First-principles data

r²SCAN+rVV10 run on amorphous HfO2 with 6.7 F atoms/nm², C atom (bonded to 3 H and In, and to Hf of the surface) of intact adsorbed InMe3, adsorbate coverage of 0.84 per nm² (remark: one small patch, and a learned potential made the glass; the surface is metastable, as it has a lower form) finished: d_min(C–H) = 1.09 Å, largest bond length d(C–H) = 1.10 Å, bond length d(C-In) = 2.26 Å, d(C–Hf_surf) = 2.72 Å, vertical distance above the highest heavy atom of the adsorbate-free surface = -1.2 Å
r²SCAN+rVV10 run on pristine TiN(100), C atom (bonded to 3 H and Zn; one of 2 alike) of intact adsorbed ZnMe2, adsorbate coverage of 0.86 per nm² finished: d_min(C–H) = 1.09 Å, largest bond length d(C–H) = 1.10 Å, bond length d(C-Zn) = 1.98 Å, vertical distance above the highest heavy atom of the adsorbate-free surface = 2.7 Å